Within r2SCAN+U, neutral V_Mn in FeMnY2O6 in P2_1/c is found to have a vacancy-induced change in total magnetic moment of 3 Bohr magnetons. Neutral V_O in IrTiCa2O6 in P2_1/c was studied in DFT-r2SCAN, where its vacancy-induced change in total magnetic moment equals -0.01 Bohr magnetons. Within DFT-r2SCAN, neutral V_Ba in Ag4Ba in C2/m is found to have a vacancy-induced change in total magnetic moment of 0.00 Bohr magnetons. Within r2SCAN+rVV10, neutral V_Si in SiF4 in I-43m is found to have a vacancy-induced change in total magnetic moment of 0.00 Bohr magnetons. Within r2SCAN+rVV10, neutral V_Cu in In2Cu2Te3S in C2 is found to have a vacancy-induced change in total magnetic moment of 0.00 Bohr magnetons. Within DFT-r2SCAN, neutral V_O in CaTeO4 in Pbcn is found to have a vacancy-induced change in total magnetic moment of 0.00 Bohr magnetons. Within DFT-r2SCAN, neutral V_Zn in Zn2Si2AsP3 in C2 is found to have a vacancy-induced change in total magnetic moment of 0.80 Bohr magnetons. Within r2SCAN+rVV10, a neutral F vacancy in Mg2HgF6 in P-31m is found to have a vacancy-induced change in total magnetic moment of 1 Bohr magnetons. Neutral V_S in PtAgAsS2 in Cmc2_1 was studied in DFT-r2SCAN, where its vacancy-induced change in total magnetic moment equals 0.00 Bohr magnetons. Within r2SCAN+rVV10, neutral V_Ag in SnCdAg2Te2Se2 in C2 is found to have a vacancy-induced change in total magnetic moment of 0.00 Bohr magnetons. Neutral V_Se in Bi4RbSe7 in C2/m was studied in DFT-r2SCAN, where its vacancy-induced change in total magnetic moment equals 0.00 Bohr magnetons. Within DFT-r2SCAN, neutral V_Se in Ga2TeSe2 in I4_1md is found to have a vacancy-induced change in total magnetic moment of 0.00 Bohr magnetons.